Simulation summary

With RPBE on rescaled r2SCAN geometries, we obtain for a free-standing 1.05 nm thick (110) film of RhAl (space group #221) (5-monolayer film, J ∥ [1-10], 300 K) (remark: not checked against measurements) a ballistic conductance per width of 5.27 G₀/nm, a ballistic conductance per cross-sectional area of 0.383 ×10¹⁵ S/m², a ratio to the bulk's ballistic conductance per area of 0.913 and a ratio to the bulk's conductivity (at the same constant relaxation time) of 0.798.
Calculations on a free-standing 1.71 nm thick (0001) film of Ru (space group #194) (8-atomic-layer slab, ordered H adsorption on the top side at a coverage of 7.9 × 10¹⁴ atoms/cm², conduction along [1-100] at 300 K) with PBEsol on rescaled r2SCAN geometries (remark: not checked against measurements) yield a ballistic conductance per width of 31.7 G₀/nm, a ballistic conductance per cross-sectional area of 1.45 ×10¹⁵ S/m², a ratio to the bulk's ballistic conductance per area of 1.02, a ratio to the bulk's conductivity (at the same constant relaxation time) of 0.823 and a ratio to the clean film's ballistic conductance (along the same crystal direction) of 0.950.
With r²SCAN, we obtain for a free-standing 0.62 nm thick (010) film of TiSi2 (space group #70) (a < b < c, 9 atomic layers thick, both surfaces Si-terminated, cut 0.72 Å above the next Ti plane, T = 300 K, transport along [100]) (remark: not checked against measurements) a ballistic conductance per width of 4.02 G₀/nm, a ballistic conductance per cross-sectional area of 0.505 ×10¹⁵ S/m², a ratio to the bulk's ballistic conductance per area of 0.754 and a ratio to the bulk's conductivity (at the same constant relaxation time) of 0.478.
With PBEsol on rescaled r2SCAN geometries, we obtain for a free-standing 3.13 nm thick (100) film of RuAl (space group #221) (21 atomic layers thick, Al-terminated top and bottom, current in the [010] direction at 300 K) (remark: not checked against measurements) a ballistic conductance per width of 44.9 G₀/nm, a ballistic conductance per cross-sectional area of 1.11 ×10¹⁵ S/m², a ratio to the bulk's ballistic conductance per area of 0.870 and a ratio to the bulk's conductivity (at the same constant relaxation time) of 0.824.